(112̄0) rhombohedral MgO₂Zn surface (R3̄m, No. 166), slab thickness = 7.6 Å by PET-OMat-S (machine-learned potential) → surface energy γ 1.71 J/m²
α-quartz GeO₂ (P3₂21, No. 154), substitutional nitrogen on the oxygen site (N_O), with 16.7% nitrogen by PW91 → net spin magnetization integrated over the cell 1 μ_B, highest spin magnetic moment among all atomic sites 0.580 μ_B
(110) orthorhombic AgCo₂Ir surface (Pmmm, No. 47), slab thickness = 8.5 Å by DFT (PBE) → magnetic moment 1.01 Bohr magnetons per atom
(112̄0) rhombohedral Ag surface (R3̄m, No. 166), slab thickness = 5.7 Å by DFT-LDA → theoretical energy gap 0.00 eV [experiment: bulk Ag (phase not stated): band gap 0 eV (a metal, no gap)]
(101̄0) hcp Ru surface (P6₃/mmc, No. 194), slab thickness = 9.4 Å by DFT (PBEsol) → DOS near E_F (about ±0.2 eV) 1.379 states/eV per atom
Hf3SSe5 (P3m1), neutral Se-on-S antisite, 36-atom cell by hybrid DFT (HSE06) → theoretical maximum bandgap in the neighbourhood of the Fermi energy 1.109 eV, theoretical gap between the highest occupied and lowest unoccupied levels 1.109 eV
(001) rutile-type O₂Ru surface, slab thickness = 9.4 Å by DFT (PBEsol) → vacuum work function 4.54 eV [experiment: O2Ru (tetragonal, P42/mnm): work function 5.2 eV]
SnGeO4 (P-421m) by SevenNet-0+D3(BJ) (machine-learned potential) → formation enthalpy -1.75 eV atom⁻¹